Computed values

r²SCAN + spin-orbit coupling gives CsMg₃ZnAs₃ (Pmm2) a spin-orbit split-off energy of 0.28 eV, a VB spin splitting of 17 meV, a k-linear spin-splitting coefficient of the valence band of 0.56 eV Å and an energy separation of the spin-split conduction bands of 0.00 meV.
r²SCAN+rVV10 gives TlErGeBr6 (P312) an energy offset between the first and second valence bands of 0.98 eV.
r²SCAN predicts that YIr₂Ga₃ (Cmcm) has a real part of the relative permittivity at 633 nm of -3.0 and an imaginary part of the dielectric function at 633 nm of 18.
r²SCAN gives CaCo₄Sn₂Ge₄ (I4̄2m) an imaginary part of the dielectric constant due to interband transitions at 3 eV of 18 and an imaginary part of the dielectric constant due to interband transitions at 5 eV of 11.
r²SCAN + spin-orbit coupling gives BaCaLaBiO₆ (P4₂/nnm) a VB spin splitting of 0.00 meV, a k-linear spin-splitting coefficient of the valence band of 0.00 eV Å, an energy separation of the spin-split conduction bands of 0.00 meV and a linear spin-splitting coefficient of the conduction band of 0.00 eV Å.
r²SCAN shifted to the HSE06 gap predicts that SrCa(OH)2Br2 (P3m1) has a direct absorption onset at α = 1 μm⁻¹ of 5.77 eV, a theoretical onset–gap separation (E_onset − E_gap) of 0.03 eV, a direct absorption onset at α = 10 μm⁻¹ of 6.88 eV, a direct-transition absorption coefficient α(589 nm) of 0.00 per μm and an ideal solar cell efficiency for a 0.5 μm thick absorber with direct absorption only of 0.0 %.
r²SCAN predicts that Sc5SnS4 (I4/m) has a plasma energy of 4.09 eV, a root mean square (RMS) electron velocity on the Fermi surface of 5.26 ×10⁵ m/s, a ρ_0 × λ of 16.3 ×10⁻¹⁶ Ω m², a ħω_p,min of 3.87 eV, a largest principal value of ω_p of 4.51 eV and a ρ × λ (best axis) of 13.6 ×10⁻¹⁶ Ω m².
r²SCAN predicts that Sc3Al (P63/mmc) has an imaginary part of the dielectric constant due to interband transitions at 0.5 eV of 28, an imaginary part of the dielectric constant due to interband transitions at 0.75 eV of 28, an imaginary part of the dielectric constant due to interband transitions at 1 eV of 31, an imaginary part of the dielectric constant due to interband transitions at 1.25 eV of 34, an imaginary part of the dielectric constant due to interband transitions at 1.5 eV of 23 and an imaginary part of the dielectric constant due to interband transitions at 2 eV of 16.
r²SCAN gives Na₆GaF₁₂ (R3̄) an electron eff. mass (ab plane) of 4.3 m₀ and a c-axis electron effective mass of 3.1 m₀.
r²SCAN+rVV10 gives ordered Cs₁.₅Na₀.₅InBr₃ (C2/m) an effective mass of holes at 12° to the a-axis of 1.6 m₀, a b-axis hole mass m_h,b of 2.6 m₀ and a m_h* (12° from c*) of 10 m₀.
r²SCAN+rVV10 predicts that Rb₃CuTe₂ (R3̄c) has a Te 5p orbital occupancy per atom of 5.2 and an occupied Te 5p band center relative to the valence band maximum of -1.02 eV.
r²SCAN predicts that HfAsTe (Immm) has a reflectance at 450 nm of 37 %, a reflectance at 550 nm of 41 %, a reflectance at 633 nm of 41 % and a reflectance at 650 nm of 42 %.